Calculations on gaseous W(CO)4(NH3) (name: amminetetracarbonyltungsten) with ωB97X-D3(BJ) yield a charge on the W atom from Hirshfeld population analysis (HPA) of 0.13 e, a minimum Hirshfeld charge on a single CO ligand of -0.16 e, a most positive stockholder (Hirshfeld) charge on a single carbon monoxide ligand of -0.07 e and a Hirshfeld partial charge of the ammonia ligand of 0.30 e.

With ωB97X-D3(BJ), we obtain for gaseous WO2(NMe2)2 (name: bis(dimethylamido)dioxotungsten) a charge on the W atom from Hirshfeld population analysis (HPA) of 0.79 e, a Hirshfeld partial charge on each oxygen atom of -0.38 e and a Hirshfeld charge on each NMe2 ligand of -0.02 e.

With ωB97X-D3(BJ), we obtain for gaseous W(CO)5(NH3)⁺ (doublet, cation of: amminepentacarbonyltungsten) a charge on the W atom from Hirshfeld population analysis (HPA) of 0.17 e, a minimum Hirshfeld charge on a single CO ligand of 0.09 e, a most positive stockholder (Hirshfeld) charge on a single carbon monoxide ligand of 0.10 e, a Hirshfeld partial charge of the ammonia ligand of 0.35 e, a Hirshfeld spin on W of 0.65 and a lowest Hirshfeld spin population among the carbonyl ligands of 0.05.

Calculations on gaseous W(CO)2(NO) (name: dicarbonyl(nitrosyl)tungsten) with ωB97X-D3(BJ) yield a charge on the W atom from Hirshfeld population analysis (HPA) of 0.41 e, a minimum Hirshfeld charge on a single CO ligand of -0.12 e, a most positive stockholder (Hirshfeld) charge on a single carbon monoxide ligand of -0.09 e, a Hirshfeld charge on the nitrosyl ligand of -0.20 e, a Hirshfeld spin on W of 0.36 and a lowest Hirshfeld spin population among the carbonyl ligands of 0.06.

With ωB97X-D3(BJ), we obtain for gaseous WOCl3⁺ (singlet, cation of: trichlorooxotungsten) a charge on the W atom from Hirshfeld population analysis (HPA) of 0.84 e, a charge on the O atom from Hirshfeld population analysis (HPA) of -0.16 e and a Hirshfeld partial charge on each chlorine atom of 0.11 e.

Calculations on gaseous WF6(NHMe2)⁺ (doublet, in loosely held pieces, cation of: (dimethylamine)hexafluorotungsten) with ωB97X-D3(BJ) yield a charge on the W atom from Hirshfeld population analysis (HPA) of 1.02 e, a minimum Hirshfeld charge on a single F atom of -0.19 e, a maximum F partial atomic charge (Hirshfeld) of -0.13 e, a Hirshfeld spin on W of 0.00 and a per-atom F Hirshfeld spin population of 0.00.

With ωB97X-D3(BJ), we obtain for gaseous WOCl3 (name: trichlorooxotungsten) a charge on the W atom from Hirshfeld population analysis (HPA) of 0.63 e, a charge on the O atom from Hirshfeld population analysis (HPA) of -0.28 e, a minimum Hirshfeld charge on a single Cl atom of -0.13 e, a maximum Cl partial atomic charge (Hirshfeld) of -0.10 e, a Hirshfeld spin on W of 0.75 and a Hirshfeld spin on O of -0.01.

With ωB97X-D3(BJ), we obtain for gaseous WF5(NEt2) (name: (diethylamido)pentafluorotungsten) a charge on the W atom from Hirshfeld population analysis (HPA) of 0.89 e, a minimum Hirshfeld charge on a single F atom of -0.23 e, a maximum F partial atomic charge (Hirshfeld) of -0.18 e and a net Hirshfeld charge on the diethylamide ligand of 0.10 e.

With ωB97X-D3(BJ), we obtain for gaseous W(CO)2(PH3) (name: dicarbonyl(phosphine)tungsten) a charge on the W atom from Hirshfeld population analysis (HPA) of 0.31 e, a Hirshfeld group charge per coordinated carbonyl of -0.22 e and a q<sub>Hirshfeld</sub>(PH3) of 0.14 e.

With ωB97X-D3(BJ), we obtain for gaseous WF5(SH)⁺ (doublet, cation of: pentafluoro(sulfanyl)tungsten) a charge on the W atom from Hirshfeld population analysis (HPA) of 1.04 e, a minimum Hirshfeld charge on a single F atom of -0.11 e, a maximum F partial atomic charge (Hirshfeld) of -0.06 e, a SH group Hirshfeld charge of 0.44 e, a Hirshfeld spin on W of 0.01 and a per-atom F Hirshfeld spin population of 0.00.

Calculations on gaseous WPhF5⁻ (doublet, anion of: pentafluoro(phenyl)tungsten) with ωB97X-D3(BJ) yield a charge on the W atom from Hirshfeld population analysis (HPA) of 0.69 e, a Hirshfeld charge on the phenyl ligand of -0.39 e, a minimum Hirshfeld charge on a single F atom of -0.33 e, a maximum F partial atomic charge (Hirshfeld) of -0.21 e, a Hirshfeld spin on W of 0.79 and a Hirshfeld spin population on the phenyl ligand of 0.04.

Calculations on gaseous WFCl5⁻ (doublet, anion of: pentachlorofluorotungsten) with ωB97X-D3(BJ) yield a charge on the W atom from Hirshfeld population analysis (HPA) of 0.48 e, a charge on the F atom from Hirshfeld population analysis (HPA) of -0.19 e, a minimum Hirshfeld charge on a single Cl atom of -0.27 e, a maximum Cl partial atomic charge (Hirshfeld) of -0.20 e, a Hirshfeld spin on W of 0.76 and a Hirshfeld spin on F of 0.00.

Calculations on gaseous WSCl3⁻ (triplet, anion of: trichlorosulfidotungsten) with ωB97X-D3(BJ) yield a charge on the W atom from Hirshfeld population analysis (HPA) of 0.28 e, a charge on the S atom from Hirshfeld population analysis (HPA) of -0.41 e, a minimum Hirshfeld charge on a single Cl atom of -0.30 e, a maximum Cl partial atomic charge (Hirshfeld) of -0.28 e, a Hirshfeld spin on W of 1.55 and a Hirshfeld spin on S of 0.09.

Calculations on gaseous WO2Cl2⁻ (doublet, anion of: dichlorodioxotungsten) with ωB97X-D3(BJ) yield a charge on the W atom from Hirshfeld population analysis (HPA) of 0.51 e, a Hirshfeld partial charge on each oxygen atom of -0.43 e, a Hirshfeld partial charge on each chlorine atom of -0.32 e, a Hirshfeld spin on W of 0.80, a per-atom O Hirshfeld spin population of 0.01 and a per-atom Cl Hirshfeld spin population of 0.09.

Calculations on gaseous W(CO)(NO)⁺ (triplet, cation of: carbonyl(nitrosyl)tungsten) with ωB97X-D3(BJ) (remark: a ground state's spin is unsure) yield a charge on the W atom from Hirshfeld population analysis (HPA) of 0.81 e, a q<sub>Hirshfeld</sub>(CO) of 0.19 e, a Hirshfeld charge on the nitrosyl ligand of 0.01 e, a Hirshfeld spin on W of 2.21, a spin population (Hirshfeld) of coordinated CO of 0.21 and a Hirshfeld spin population on the nitrosyl ligand of -0.43.

Calculations on gaseous WCl2(OH) (name: dichloro(hydroxo)tungsten) with ωB97X-D3(BJ) yield a charge on the W atom from Hirshfeld population analysis (HPA) of 0.47 e, a Hirshfeld partial charge on each chlorine atom of -0.17 e, a Hirshfeld charge on the OH ligand of -0.12 e, a Hirshfeld spin on W of 2.67, a per-atom Cl Hirshfeld spin population of 0.12 and an unpaired spin population on the hydroxyl ligand from Hirshfeld analysis of 0.10.

With ωB97X-D3(BJ), we obtain for gaseous WO2(OH)⁻ (singlet, anion of: hydroxodioxotungsten) a charge on the W atom from Hirshfeld population analysis (HPA) of 0.21 e, a partial charge (Hirshfeld) per terminal O on the central W of -0.49 e and a Hirshfeld charge on the OH ligand of -0.24 e.

With ωB97X-D3(BJ), we obtain for gaseous WFCl3⁺ (doublet, cation of: trichlorofluorotungsten) a charge on the W atom from Hirshfeld population analysis (HPA) of 0.81 e, a charge on the F atom from Hirshfeld population analysis (HPA) of -0.09 e, a minimum Hirshfeld charge on a single Cl atom of 0.09 e, a maximum Cl partial atomic charge (Hirshfeld) of 0.10 e, a Hirshfeld spin on W of 0.72 and a Hirshfeld spin on F of 0.04.

With ωB97X-D3(BJ), we obtain for gaseous W(NH2) (name: amidotungsten) (remark: a ground state's spin is unsure) a charge on the W atom from Hirshfeld population analysis (HPA) of 0.03 e, a stockholder (Hirshfeld) charge on the amido ligand of -0.03 e, a Hirshfeld spin on W of 2.96 and an amido ligand spin population (Hirshfeld) of 0.04.

Calculations on gaseous WCp2⁻ (doublet, anion of: bis(cyclopentadienyl)tungsten) with ωB97X-D3(BJ) yield a charge on the W atom from Hirshfeld population analysis (HPA) of 0.03 e, a Hirshfeld charge per Cp ligand of -0.52 e, a Hirshfeld spin on W of 0.70 and a Hirshfeld spin population on each cyclopentadienyl ligand of 0.15.

With ωB97X-D3(BJ), we obtain for gaseous WO2Br (name: bromodioxotungsten) a charge on the W atom from Hirshfeld population analysis (HPA) of 0.74 e, a Hirshfeld partial charge on each oxygen atom of -0.32 e, a charge on the Br atom from Hirshfeld population analysis (HPA) of -0.09 e, a Hirshfeld spin on W of 0.97, a per-atom O Hirshfeld spin population of 0.01 and a Hirshfeld spin on Br of 0.01.

Calculations on gaseous W(tBu)Cl5⁺ (doublet, rearranged, cation of: (tert-butyl)pentachlorotungsten) with ωB97X-D3(BJ) yield a charge on the W atom from Hirshfeld population analysis (HPA) of 0.55 e, a minimum Hirshfeld charge on a single Cl atom of -0.01 e, a maximum Cl partial atomic charge (Hirshfeld) of 0.07 e, a Hirshfeld spin on W of 0.74, a lowest spin population on an individual chlorine atom from Hirshfeld analysis of 0.01 and a maximum Hirshfeld N<sub>α</sub> − N<sub>β</sub> on one Cl atom of 0.10.

Calculations on gaseous WMe3⁻ (triplet, anion of: trimethyltungsten) with ωB97X-D3(BJ) yield a charge on the W atom from Hirshfeld population analysis (HPA) of -0.01 e, a charge per CH3 ligand (Hirshfeld) of -0.33 e, a Hirshfeld spin on W of 1.89 and a spin population (Hirshfeld) of each Me ligand of 0.04.

Calculations on gaseous WO2H(OiPr)⁻ (doublet, anion of: hydrido(isopropoxo)dioxotungsten) with ωB97X-D3(BJ) yield a charge on the W atom from Hirshfeld population analysis (HPA) of 0.47 e, a partial charge (Hirshfeld) per terminal O on the central W of -0.48 e, a q<sub>Hirshfeld</sub>(terminal H on central W) of -0.16 e, a sum of Hirshfeld atomic charges over the isopropoxido ligand of -0.35 e, a Hirshfeld spin on W of 0.82 and a Hirshfeld spin population on each terminal O atom bonded to the central W of 0.02.

Calculations on gaseous WCp2H (name: bis(cyclopentadienyl)hydridotungsten) with ωB97X-D3(BJ) yield a charge on the W atom from Hirshfeld population analysis (HPA) of 0.20 e, a Hirshfeld charge per Cp ligand of -0.04 e, a q<sub>Hirshfeld</sub>(terminal H on central W) of -0.11 e, a Hirshfeld spin on W of 0.81, a Hirshfeld spin population on each cyclopentadienyl ligand of 0.09 and a Hirshfeld spin density on the terminal H of the central W atom of 0.00.

With ωB97X-D3(BJ), we obtain for gaseous WOCl4(OMe2)⁺ (doublet, cation of: tetrachloro(dimethyl ether)oxotungsten) a charge on the W atom from Hirshfeld population analysis (HPA) of 0.68 e, a q<sub>Hirshfeld</sub>(terminal O on central W) of -0.18 e, a minimum Hirshfeld charge on a single Cl atom of 0.03 e, a maximum Cl partial atomic charge (Hirshfeld) of 0.09 e, a Hirshfeld charge on the dimethyl ether ligand of 0.25 e and a Hirshfeld spin on W of 0.01.

Calculations on gaseous WCl3Br (name: bromotrichlorotungsten) with ωB97X-D3(BJ) yield a charge on the W atom from Hirshfeld population analysis (HPA) of 0.45 e, a Hirshfeld partial charge on each chlorine atom of -0.12 e, a charge on the Br atom from Hirshfeld population analysis (HPA) of -0.10 e, a Hirshfeld spin on W of 1.49, a per-atom Cl Hirshfeld spin population of 0.13 and a Hirshfeld spin on Br of 0.14.

Calculations on gaseous WCl5(NEtMe)⁻ (doublet, anion of: pentachloro(ethylmethylamido)tungsten) with ωB97X-D3(BJ) yield a charge on the W atom from Hirshfeld population analysis (HPA) of 0.47 e, a minimum Hirshfeld charge on a single Cl atom of -0.35 e, a maximum Cl partial atomic charge (Hirshfeld) of -0.24 e, a stockholder (Hirshfeld) charge on the ethyl(methyl)amido ligand of -0.17 e, a Hirshfeld spin on W of 0.82 and a lowest spin population on an individual chlorine atom from Hirshfeld analysis of 0.03.

With ωB97X-D3(BJ), we obtain for gaseous WO2(OH)(OtBu) (name: (tert-butoxo)(hydroxo)dioxotungsten) a charge on the W atom from Hirshfeld population analysis (HPA) of 0.88 e, a partial charge (Hirshfeld) per terminal O on the central W of -0.36 e, a Hirshfeld charge on the OH ligand of -0.12 e and a Hirshfeld charge on the tert-butoxide ligand of -0.04 e.

With ωB97X-D3(BJ), we obtain for gaseous WF(OH) (name: fluoro(hydroxo)tungsten) (remark: a ground state's spin is unsure) a charge on the W atom from Hirshfeld population analysis (HPA) of 0.27 e, a charge on the F atom from Hirshfeld population analysis (HPA) of -0.21 e, a Hirshfeld charge on the OH ligand of -0.07 e, a Hirshfeld spin on W of 2.02, a Hirshfeld spin on F of -0.01 and an unpaired spin population on the hydroxyl ligand from Hirshfeld analysis of -0.01.

Calculations on gaseous WBr3 (name: tungsten tribromide) with ωB97X-D3(BJ) yield a charge on the W atom from Hirshfeld population analysis (HPA) of 0.33 e, a Hirshfeld partial charge on each bromine atom of -0.11 e, a Hirshfeld spin on W of 2.66 and a per-atom Br Hirshfeld spin population of 0.11.

With ωB97X-D3(BJ), we obtain for gaseous WO2(NH2)⁻ (singlet, anion of: amidodioxotungsten) a charge on the W atom from Hirshfeld population analysis (HPA) of 0.17 e, a Hirshfeld partial charge on each oxygen atom of -0.49 e and a stockholder (Hirshfeld) charge on the amido ligand of -0.18 e.